| Compound | Space group | Method | Inverse range of the screening [Å⁻¹] |
|---|---|---|---|
| Ag3AsSe4 | Pmn21 | a fit to the RPA's screening (on r²SCAN's bands) | 1.20 |
| GeInO3 | No. 162 | a fit to the RPA's screening (on r²SCAN's bands) | 1.32 |
| TaNbO5 | Pnma | a fit to the RPA's screening (on r²SCAN's bands) | 1.18 |
| ferroelectric LiO3Ta | No. 161 | a fit to the RPA's screening (on r²SCAN's bands) | 1.40 |
| gahnite (Al2O4Zn) | - | a fit to the RPA's screening (on r²SCAN's bands) | 1.49 |
| chalcopyrite ZnGeP2 | I-42d | a fit to the RPA's screening (on r²SCAN's bands) | 1.25 |
| YZrF7 | P21 | a fit to the RPA's screening (on r²SCAN's bands) | 1.38 |
| defect chalcopyrite Ga2Se4Zn | No. 82 | a fit to the RPA's screening (on r²SCAN's bands) | 1.21 |